Simulation summary

Calculations on TaNbRu$_6$ (P4/mmm, no. 123) with optB88-vdW yield a density of states within about 0.4 eV of the Fermi level of 1.119 states/eV per atom.
With DFT-PBE, we obtain for a Sr dopant on an Y site (SrY) in rock salt YSb (Fm$\bar{3}$m, no. 225) (1-in-16 replacement) a density of states within about 0.4 eV of the Fermi level of 0.176 states/eV per atom.
With DFT-PBE, we obtain for a neutral Se vacancy (VSe) in a sheet of NbSe$_2$ (simulation box of 36 atoms) a density of states within about 0.4 eV of the Fermi level of 0.387 states/eV per atom.
With DFT-PBEsol, we obtain for an Al dopant on a Co site (AlCo) (next to 4 Co, 4 Fe and 4 Ni) in Fe$_2$Co$_3$Ni$_3$ (P$\bar{4}$m2, no. 115) (dopant: Al, 16.7%) a density of states within about 0.4 eV of the Fermi level of 0.926 states/eV per atom, a spin polarisation near the Fermi level of -45.65 %, a net spin moment of the cell of 21.02 μB and a largest spin moment on one atom of 2.695 μB.
With DFT-PBE, we obtain for RuCu (R$\bar{3}$m, no. 166) a density of states within about 0.4 eV of the Fermi level of 1.075 states/eV per atom.
With DFT-PBEsol, we obtain for a Ga dopant on an In site (GaIn) in L12 Pt$_3$In (Pm$\bar{3}$m, no. 221) (1-in-8 replacement) a density of states within about 0.4 eV of the Fermi level of 0.651 states/eV per atom.
Calculations on NbV2B3 (I4/mmm) with DFT (LDA) yield a density of states within about 0.4 eV of the Fermi level of 0.269 states/eV per atom.
Calculations on a Zn dopant on a Ga site (ZnGa) (site 2 of 4) in Ca$_3$Ga$_8$ (Immm, no. 71) (dopant: Zn, 12.5%) with revPBE yield a density of states within about 0.4 eV of the Fermi level of 0.341 states/eV per atom.